Calculated properties

According to HSE06, a nearest-neighbor V$_{\mathrm{Al}}$–Cl$_{\mathrm{O}}$ pair in sapphire (Al$_2$O$_3$) (charge +1, spin 1/2, about C1 symmetry, nucleus: Al with 6 O at 1.80 to 1.98 Å, 1.92 Å from the atom with the most spin) (remark: the ground state is unsure; the isotropic part lacks core polarization) has a principal ²⁷Al hyperfine value (smallest in size) of -12.5 MHz, a principal ²⁷Al hyperfine value (middle in size) of -14.6 MHz and a principal ²⁷Al hyperfine value (largest in size) of -15.3 MHz.
According to HSE06, V$_{\mathrm{Al}}$ in 2H-AlN (charge -2, spin 1/2, about Cs symmetry, nucleus: Al with 4 N at 1.80 to 1.93 Å, 3.76 Å from the atom with the most spin, mean of 4 alike) (remark: the isotropic part lacks core polarization) has a principal ²⁷Al hyperfine value (smallest in size) of -0.61 MHz, a principal ²⁷Al hyperfine value (middle in size) of -1.56 MHz and a principal ²⁷Al hyperfine value (largest in size) of -1.67 MHz.